First-principles data

* gaseous InMe2I⁺, doublet, cation of: iododimethylindium: ωB97X-D3(BJ) ZPVE 1.980 eV
* gaseous SbS, name: antimony monosulfide: r2SCAN-D4//ωB97X-D3(BJ) (remark: not checked against measurements) IE_v 7.81 eV, adiabatic ionisation potential (AIP) 7.82 eV, vertical electron affinity (VEA) 1.68 eV, EA_ad 1.85 eV, anion vertical detachment energy 1.87 eV
* InGaZnO4 in P2/m, interstitial F, Ga and Zn ordered in rows, charge +2, spin 3/2, about Cs symmetry, nucleus: In with 6 O at 2.14 to 2.25 Å, 6.61 Å from the atom with the most spin, mean of 2 alike: r2SCAN on HSE06 geometries (remark: the sign means little, as η is near 1) e²Qq/h of ¹¹⁵In 137 MHz
* α-AlF3(01-12) decorated with a single added AlF3 unit, ligand transfer F* + HBr → Br* + HF, which hands Br to the added Al atom (originally bonded to 5 F), 1.92 nm² cell: transition-state theory on HSE06-D3(BJ)//r2SCAN+rVV10 (remark: r2SCAN+rVV10 missed its lab check on barriers; the barrier may be largely the molecule's release from another site) lg(r/s⁻¹) per free surface site at 150 °C, starting from the gas at a pressure of 1 Torr -5.0, lg(r/s⁻¹) per free surface site at 250 °C, starting from the gas at a pressure of 1 Torr -3.5, lg(r/s⁻¹) per free surface site at 350 °C, starting from the gas at a pressure of 1 Torr -2.6, log10 of the unimolecular rate constant in s⁻¹ at 150 °C, adsorbed state to transition state -4.7, log10 of the unimolecular rate constant in s⁻¹ at 250 °C, adsorbed state to transition state -1.2, log10 of the unimolecular rate constant in s⁻¹ at 350 °C, adsorbed state to transition state 1.1